DFT results

rock-salt SrO with 1 Mg for Sr in 16 formula units (stress-free, space group R3m, pseudocubic axes a ≤ b ≤ c) was studied in r²SCAN+rVV10 (remark: not checked against measurements; includes local shifts around the defects), where its average polar displacement of Sr along a equals 0.025 Å, its average polar shift of Sr in the b direction equals 0.025 Å, its avg. Sr polar shift ∥ c equals 0.025 Å and its ionic dipole moment per unit volume from formal charges equals 6.5 μC cm⁻².